Calculated properties

When the reaction C2H6ClOSi* + H* → C2H7ClOSi at a full inhibitor layer of dichlorodimethylsilane (bound by SiMe2Cl2 + H* → SiC2H6Cl* + HCl; 3.6 per nm²) on amorphous Al2O3 with 7.2 OH per nm² (1.11 nm² cell) is calculated with r2SCAN+rVV10 (remark: one patch of a glass that a learned potential made; the slab has a lower form), the Bader atomic charge of the Al atom taking part in the reaction, at the transition state is 2.59 e and the Bader atomic charge of the H atom taking part in the reaction, at the transition state is 0.63 e.